r²SCAN predicts that BeGeP2(101) surface in I-42d has a γ_surf of 1.16 J/m².
r²SCAN gives Sc3BeSi3(100) surface in Imm2 a γ_surf of 1.68 J/m².
r²SCAN predicts that a hydrogen interstitial in niobium monophosphide (NbP) in I41md has a H binding energy (one added atom) of 0.10 eV, a relaxation volume Ω_rel of an interstitial hydrogen atom of 1.7 Å^3 and a ΔM_tot of the cell on adding one H atom of 0.00 μB.
RPBE gives the (301) surface of Co4Ni5 in I4/mmm (remark: on (301), O next to Co and Ni, H to Co) an E_ads(dissociated H2O, adjacent fragments, RPBE) of -0.29 eV.